First-principles data

| compound | space group | functional | remark | result |
|---|---|---|---|---|
| Li₂TiMn₃O₈ | Cmc2₁, No. 36 | PBE+U | - | net spin moment 0.00 μB/atom |
| Cu2ScGaO4 | P-3m1 | DFT-LDA | - | computed direct band gap 1.708 eV |
| SnSiO4 | P21 | DFT (PBE) | doubtful | directional harmonic mean hole mass ⟨1/mh*⟩⁻¹ 5.385 m0 |
| Al₂NP | P4/mmm, No. 123 | DFT (PBEsol) | - | near-Fermi-level density of states (DOS, window half-width ≈ 0.2 eV) 0.135 states/eV per atom |